Calculated properties

Compound & Space group & System & Functional & Remark & Result \\
\hline
Mg2RuPt9 & P4/mmm & - & OFR2 & - & mean density of states in a window of roughly ±0.4 eV centred on E$_{F}$ 0.968 states/eV per atom \\
monoclinic TaMo$_{3}$Ge$_{4}$Si$_{4}$ & Pm, #6 & Ga at the Si position (GaSi) (next to 3 Ge, 3 Mo, 2 Si and 2 Ta), 1-in-8 replacement & HSE & - & mean density of states in a window of roughly ±0.4 eV centred on E$_{F}$ 0.208 states/eV per atom \\
Zr2V3Cr & R-3m & Ti substituting for V, 1 in 12 & r2SCAN+SOC & - & mean density of states in a window of roughly ±0.4 eV centred on E$_{F}$ 1.334 states/eV per atom \\
cubic Ba$_{2}$YHfO$_{6}$ & Fm-3m, #225 & Mo at the Hf position (MoHf), 1-in-4 replacement & LDA & - & mean density of states in a window of roughly ±0.4 eV centred on E$_{F}$ 0.619 states/eV per atom; cell spin magnetic moment 0.004 μ_B; maximum local spin moment 0.000 μ_B \\
Ca3PdAl3Ge2 & P-62m & - & HSE & - & mean density of states in a window of roughly ±0.4 eV centred on E$_{F}$ 0.331 states/eV per atom; polycrystalline shear modulus in the Voigt-Reuss-Hill approximation 49.50 GPa; Young's modulus E in the Hill approximation 120.0 GPa; elastic stiffness constant C$_{11}$ 119.1 GPa; elastic stiffness constant C$_{12}$ 34.44 GPa; elastic stiffness constant C$_{13}$ 48.43 GPa \\
rhombohedral Ca$_{2}$RhIn$_{3}$ & R-3m, #166 & neutral In antisite on the Rh site (InRh), supercell of 24 atoms & r²SCAN & - & mean density of states in a window of roughly ±0.4 eV centred on E$_{F}$ 0.449 states/eV per atom \\
tetragonal indium monobismuthide (InBi) & P4/nmm, #129 & Si at the Bi position (SiBi), 12.5% Si substitution & r²SCAN & doubtful: it relaxed to a cell whose proportions differ from the given one's by over 8% & mean density of states in a window of roughly ±0.4 eV centred on E$_{F}$ 0.397 states/eV per atom \\
Cu5Se2O & P21/m & S substituting for Se, 1 in 8 & SG4 & - & mean density of states in a window of roughly ±0.4 eV centred on E$_{F}$ 0.382 states/eV per atom \\
B2 CoFe & Pm-3m, #221 & Cd at the Fe position (CdFe), 1-in-16 replacement & r²SCAN & - & mean density of states in a window of roughly ±0.4 eV centred on E$_{F}$ 0.315 states/eV per atom; spin polarization near the Fermi level -14.79 %; cell spin magnetic moment 73.08 μ_B; maximum local spin moment 3.104 μ_B \\
TaVSi2AsP & P4mm & - & optB88-vdW & - & mean density of states in a window of roughly ±0.4 eV centred on E$_{F}$ 0.267 states/eV per atom \\
cubic MnRhCoGe & F-43m, #216 & Pt at the Rh position (PtRh), 1-in-8 replacement & LDA & - & mean density of states in a window of roughly ±0.4 eV centred on E$_{F}$ 0.599 states/eV per atom; spin polarization near the Fermi level -9.12 %; cell spin magnetic moment 40.47 μ_B; maximum local spin moment 3.266 μ_B \\
monoclinic Mn$_{4}$CrO$_{8}$ & C2/m, #12 & neutral Cr antisite on the Mn site (CrMn) (site 1 of 3), supercell of 26 atoms & r2SCAN+rVV10 & not the ground state & mean density of states in a window of roughly ±0.4 eV centred on E$_{F}$ 0.146 states/eV per atom; spin polarization near the Fermi level -4.54 %; cell spin magnetic moment 34.96 μ_B; maximum local spin moment 4.286 μ_B \\
tetragonal CuGa$_{5}$ & I4/mcm, #140 & neutral vacancy on the Ga sublattice (VGa) (10-fold site), supercell of 24 atoms & LAK & doubtful & mean density of states in a window of roughly ±0.4 eV centred on E$_{F}$ 0.239 states/eV per atom \\
monoclinic Y$_{2}$Cu$_{2}$In & C2/m, #12 & - & GGA-PBEsol & - & mean density of states in a window of roughly ±0.4 eV centred on E$_{F}$ 0.735 states/eV per atom \\
trigonal ZrPt$_{2}$Se$_{4}$Te$_{2}$ & P3m1, #156 & - & vdW-DF2 & - & mean density of states in a window of roughly ±0.4 eV centred on E$_{F}$ 0.291 states/eV per atom \\
gamma-titanium monoaluminide & - & Rh at the Ti position (RhTi), 12.5% Rh substitution & GGA-PBEsol & - & mean density of states in a window of roughly ±0.4 eV centred on E$_{F}$ 0.905 states/eV per atom \\